Simulation summary

formula	symmetry	system	method	remark	result
SiSSe	C2/m, #12	Ga at the Si position, site fraction 1/12	r²SCAN+D3(BJ)	-	cell parameter a 11.42 Å; b 5.707 Å; c lattice constant 5.518 Å; doped-site bond distance d_avg, averaged over the 4 nearest neighbours 2.339 Å; relative change in mean atomic volume -0.426 %
Ag2Au	I4/mmm, #139	-	r2SCAN	-	cell parameter a 2.880 Å; c lattice constant 12.54 Å
ordered CdSe0.75Te0.25	R3m, #160	P at the Se position (site 3 of 3), site fraction 1/12	r2SCAN	-	theoretical largest gap near EF 0.794 eV; theoretical gap between the highest occupied and lowest unoccupied levels 0.000 eV
TiSe2	P6_3/mmc, #194	two-dimensional crystal, thickness of 2 layers	r²SCAN+rVV10	doubtful	work function 5.70 eV